Simulation summary

vdW-DF-C09 run on SrPb2Bi (space group P4/mmm), +1.6% biaxial strain in the (110) plane finished: volume per atom = 31.6 Å3/atom